crystal  symmetry  case  theory  theoretical E_gap [eV]
YAlN₂(010) slab  No. 33  3.5 Å film  HSE06  2.5